galena (PbS) (Fm-3m), (1 1 0)-oriented surface, 10.4 Å film by GGA-PBEsol (remark: doubtful) => work function 4.32 eV [lab value: PbS (Fm-3m): work function = 4.8 eV]
HfTaSe4 (C2/m), free-standing 2D crystal, 4 layers by r²SCAN+SOC => work function 4.90 eV